First-principles data

CaSi₂ [R3̄m, #166], 0.2 at.% Ca-rich by r2SCAN + transition-state theory with r2SCAN vibrations (remark: this method missed its lab check on diffusion in compounds; a lower path may exist) → Arrhenius activation energy at 300 °C of the net-transport (not tracer) diffusivity of whole formula units (along c) 5.50 eV, log10 of the net-transport (not tracer) diffusivity of whole formula units in cm²/s at 100 °C (along c) -72.6, log10 of the net-transport (not tracer) diffusivity of whole formula units in cm²/s at 300 °C (along c) -46.7, log10 of the net-transport (not tracer) diffusivity of whole formula units in cm²/s at 400 °C (along c) -39.5, prefactor of the net-transport (not tracer) diffusivity of whole formula units (along c) 50 cm²/s, activation volume of the net-transport (not tracer) diffusivity of whole formula units (along c) 0.48 atomic volumes
AlPd [P2₁3, #198], 0.2 at.% Pd-rich by r2SCAN + transition-state theory with r2SCAN vibrations (remark: this method missed its lab check on diffusion in compounds) → Arrhenius activation energy at 300 °C of the net-transport (not tracer) diffusivity of whole formula units 1.95 eV, log10 of the net-transport (not tracer) diffusivity of whole formula units in cm²/s at 100 °C -30.7, log10 of the net-transport (not tracer) diffusivity of whole formula units in cm²/s at 300 °C -21.5, log10 of the net-transport (not tracer) diffusivity of whole formula units in cm²/s at 400 °C -18.9, prefactor of the net-transport (not tracer) diffusivity of whole formula units 5e-05 cm²/s, activation volume of the net-transport (not tracer) diffusivity of whole formula units 0.87 atomic volumes
Al₃Zr₄ [P6/mmm, #191], 0.2 at.% Zr-rich by PBEsol + transition-state theory with r2SCAN vibrations (remark: the same calculation in r2SCAN missed its lab check on diffusion in compounds; leaves out a mechanism that could be faster; a lower path may exist) → Arrhenius activation energy at 300 °C of the net-transport (not tracer) diffusivity of whole formula units (along c) 5.88 eV, log10 of the net-transport (not tracer) diffusivity of whole formula units in cm²/s at 100 °C (along c) -75.0, log10 of the net-transport (not tracer) diffusivity of whole formula units in cm²/s at 300 °C (along c) -47.3, log10 of the net-transport (not tracer) diffusivity of whole formula units in cm²/s at 400 °C (along c) -39.6
Al₃Ni₅ [Cmmm, #65], exact stoichiometry, axes chosen so that b > a by PBEsol + transition-state theory with r2SCAN vibrations (remark: the same calculation in r2SCAN missed its lab check on diffusion in compounds; a lower path may exist) → Arrhenius activation energy at 300 °C of the net-transport (not tracer) diffusivity of whole formula units (along b) 3.66 eV, log10 of the net-transport (not tracer) diffusivity of whole formula units in cm²/s at 100 °C (along b) -48.7, log10 of the net-transport (not tracer) diffusivity of whole formula units in cm²/s at 300 °C (along b) -31.5, log10 of the net-transport (not tracer) diffusivity of whole formula units in cm²/s at 400 °C (along b) -26.7
Re2Al [I4/mmm], 0.2 at.% excess Al by r2SCAN + transition-state theory with r2SCAN vibrations (remark: this method missed its lab check on diffusion in compounds; the path's top is no true saddle, so the barrier is a little low; a lower path may exist) → Arrhenius activation energy at 300 °C of the net-transport (not tracer) diffusivity of whole formula units (along c) 6.02 eV, log10 of the net-transport (not tracer) diffusivity of whole formula units in cm²/s at 100 °C (along c) -81.7, log10 of the net-transport (not tracer) diffusivity of whole formula units in cm²/s at 300 °C (along c) -53.4, log10 of the net-transport (not tracer) diffusivity of whole formula units in cm²/s at 400 °C (along c) -45.5, prefactor of the net-transport (not tracer) diffusivity of whole formula units (along c) 0.4 cm²/s, activation volume of the net-transport (not tracer) diffusivity of whole formula units (along c) 0.86 atomic volumes
Rh2Si [Pnma], 0.2 at.% excess Si by RPBE + transition-state theory with r2SCAN vibrations (remark: the same calculation in r2SCAN missed its lab check on diffusion in compounds; a lower path may exist) → Arrhenius activation energy at 300 °C of the net-transport (not tracer) diffusivity of whole formula units (along a) 1.88 eV, log10 of the net-transport (not tracer) diffusivity of whole formula units in cm²/s at 100 °C (along a) -28.2, log10 of the net-transport (not tracer) diffusivity of whole formula units in cm²/s at 300 °C (along a) -19.3, log10 of the net-transport (not tracer) diffusivity of whole formula units in cm²/s at 400 °C (along a) -16.8
AlZr₃ [Pm3̄m, #221], 0.2 at.% Al-rich by r2SCAN + transition-state theory with r2SCAN vibrations (remark: this method missed its lab check on diffusion in compounds; leaves out a mechanism that could be faster; a lower path may exist) → Arrhenius activation energy at 300 °C of the net-transport (not tracer) diffusivity of whole formula units 2.92 eV, log10 of the net-transport (not tracer) diffusivity of whole formula units in cm²/s at 100 °C -42.2, log10 of the net-transport (not tracer) diffusivity of whole formula units in cm²/s at 300 °C -28.3, log10 of the net-transport (not tracer) diffusivity of whole formula units in cm²/s at 400 °C -24.5, prefactor of the net-transport (not tracer) diffusivity of whole formula units 0.002 cm²/s, activation volume of the net-transport (not tracer) diffusivity of whole formula units 0.63 atomic volumes
AlCu [C2/m, #12], stoichiometric composition, β = 125° by r2SCAN + transition-state theory with r2SCAN vibrations (remark: this method missed its lab check on diffusion in compounds; leaves out a mechanism that could be faster; a lower path may exist) → Arrhenius activation energy at 300 °C of the net-transport (not tracer) diffusivity of whole formula units (along b) 1.89 eV, log10 of the net-transport (not tracer) diffusivity of whole formula units in cm²/s at 100 °C (along b) -26.3, log10 of the net-transport (not tracer) diffusivity of whole formula units in cm²/s at 300 °C (along b) -17.4, log10 of the net-transport (not tracer) diffusivity of whole formula units in cm²/s at 400 °C (along b) -15.0, prefactor of the net-transport (not tracer) diffusivity of whole formula units (along b) 0.1 cm²/s, activation volume of the net-transport (not tracer) diffusivity of whole formula units (along b) 0.36 atomic volumes
TiAl₃ [I4/mmm, #139], tI8 (D0_22) structure, exact stoichiometry by PBEsol + transition-state theory with r2SCAN vibrations (remark: the same calculation in r2SCAN missed its lab check on diffusion in compounds; a lower path may exist) → Arrhenius activation energy at 300 °C of the net-transport (not tracer) diffusivity of whole formula units (along c) 5.11 eV, log10 of the net-transport (not tracer) diffusivity of whole formula units in cm²/s at 100 °C (along c) -66.9, log10 of the net-transport (not tracer) diffusivity of whole formula units in cm²/s at 300 °C (along c) -42.9, log10 of the net-transport (not tracer) diffusivity of whole formula units in cm²/s at 400 °C (along c) -36.2
Al8Mo3 [C2/m], 0.2 at.% excess Mo, cell with β = 101° by r2SCAN + transition-state theory with r2SCAN vibrations (remark: this method missed its lab check on diffusion in compounds; a lower path may exist) → Arrhenius activation energy at 300 °C of the net-transport (not tracer) diffusivity of whole formula units (along a) 2.88 eV, log10 of the net-transport (not tracer) diffusivity of whole formula units in cm²/s at 100 °C (along a) -41.6, log10 of the net-transport (not tracer) diffusivity of whole formula units in cm²/s at 300 °C (along a) -28.0, log10 of the net-transport (not tracer) diffusivity of whole formula units in cm²/s at 400 °C (along a) -24.2, prefactor of the net-transport (not tracer) diffusivity of whole formula units (along a) 0.002 cm²/s, activation volume of the net-transport (not tracer) diffusivity of whole formula units (along a) 0.80 atomic volumes
Hf₂Si [I4/mcm, #140], 0.2 at.% Hf-rich by r2SCAN + transition-state theory with r2SCAN vibrations (remark: this method missed its lab check on diffusion in compounds; a lower path may exist) → Arrhenius activation energy at 300 °C of the net-transport (not tracer) diffusivity of whole formula units (along c) 2.57 eV, log10 of the net-transport (not tracer) diffusivity of whole formula units in cm²/s at 100 °C (along c) -37.9, log10 of the net-transport (not tracer) diffusivity of whole formula units in cm²/s at 300 °C (along c) -25.8, log10 of the net-transport (not tracer) diffusivity of whole formula units in cm²/s at 400 °C (along c) -22.4, prefactor of the net-transport (not tracer) diffusivity of whole formula units (along c) 0.0007 cm²/s, activation volume of the net-transport (not tracer) diffusivity of whole formula units (along c) 0.32 atomic volumes
OsAl [Pm-3m], 0.2 at.% excess Al by RPBE + transition-state theory with r2SCAN vibrations (remark: the same calculation in r2SCAN missed its lab check on diffusion in compounds; uses lower magnetic states in which it wasn't relaxed; a lower path may exist) → Arrhenius activation energy at 300 °C of the net-transport (not tracer) diffusivity of whole formula units 3.55 eV, log10 of the net-transport (not tracer) diffusivity of whole formula units in cm²/s at 100 °C -51.9, log10 of the net-transport (not tracer) diffusivity of whole formula units in cm²/s at 300 °C -35.2, log10 of the net-transport (not tracer) diffusivity of whole formula units in cm²/s at 400 °C -30.5